1. CoSn2 (cobalt distannide) (No. 140), Pb substituting for Sn, 1/16 substitution: HSEsol density of states N(E) averaged over approximately E_F ± 0.4 eV 0.317 states/eV per atom